Compound  Space group  Method  Remark  Result
MgCdSn₂P₄  No. 82  r²SCAN+rVV10  -  lattice thermal conductivity along the most conductive direction at 300 K (BTE, r2SCAN) 14.65 W/m-K
Nb₆GaSn  No. 200  r²SCAN+rVV10  the magnetic order is undecided  magnetic moment per atom 0.21 μ_B/atom